Zr$_{23}$S$_{32}$ (space group P1, no. 1) | r2SCAN meta-GGA | width of the hyperbolic range of photon energy 0.00 eV | chroma C* 21 | lightness L* 68 | redness a* 5 | yellowness b* 20 | least plasma energy over polarisations 0.93 eV